{"formula": "Ag3Cu3P2S8", "sg": "P1", "case": "excess electron self-trapped as a small polaron", "xc": "r2SCAN", "remark": "no self-trapped carrier was found", "self-trapping energy E_ST [eV]": 0.00}
{"formula": "RbZn2(BO3)Cl2", "sg": "R32", "case": "excess electron self-trapped as a small polaron", "xc": "r2SCAN", "remark": "no self-trapped carrier was found", "self-trapping energy E_ST [eV]": 0.00}
{"formula": "MgSeO3", "sg": "Pnma", "case": "excess electron self-trapped as a small polaron", "xc": "r2SCAN", "self-trapping energy E_ST [eV]": 1.50, "energy level below the conduction band minimum [eV]": 3.81, "structural distortion energy ΔE_dist [eV]": 2.31, "migration barrier [eV]": 1.02}
{"formula": "InGa2As3", "sg": "Cc", "case": "excess electron self-trapped as a small polaron", "xc": "r2SCAN+rVV10", "remark": "no self-trapped carrier was found", "self-trapping energy E_ST [eV]": 0.00}
{"formula": "NZP-type SrZr4(PO4)6", "case": "hole self-trapping", "xc": "r2SCAN", "self-trapping energy E_ST [eV]": 1.06, "energy level above the valence band maximum [eV]": 2.59, "structural distortion energy ΔE_dist [eV]": 1.53}
{"formula": "AgCuCdSiS4", "sg": "I-4", "case": "excess electron self-trapped as a small polaron", "xc": "r2SCAN", "remark": "no self-trapped carrier was found", "self-trapping energy E_ST [eV]": 0.00}
{"formula": "orthorhombic SnS", "sg": "Pnma", "case": "hole self-trapping", "xc": "r2SCAN+rVV10", "remark": "no self-trapped carrier was found", "self-trapping energy E_ST [eV]": 0.00}
{"formula": "rhombohedral Sb2Te3", "case": "excess electron self-trapped as a small polaron", "xc": "r2SCAN+rVV10", "remark": "no self-trapped carrier was found", "self-trapping energy E_ST [eV]": 0.00}
{"formula": "cubic BAs", "sg": "F-43m", "case": "excess electron self-trapped as a small polaron", "xc": "r2SCAN", "remark": "no self-trapped carrier was found", "self-trapping energy E_ST [eV]": 0.00}
{"formula": "Sr3Sc2O6", "sg": "I4/mmm", "case": "hole self-trapping", "xc": "r2SCAN", "self-trapping energy E_ST [eV]": 0.30, "energy level above the valence band maximum [eV]": 1.14, "structural distortion energy ΔE_dist [eV]": 0.84}
{"formula": "CaAg2SiSe4", "sg": "I222", "case": "hole self-trapping", "xc": "r2SCAN+rVV10", "remark": "no self-trapped carrier was found", "self-trapping energy E_ST [eV]": 0.00}
{"formula": "luzonite-type In0.75Ga0.25As", "sg": "P-43m", "case": "hole self-trapping", "xc": "r2SCAN+rVV10", "remark": "no self-trapped carrier was found", "self-trapping energy E_ST [eV]": 0.00}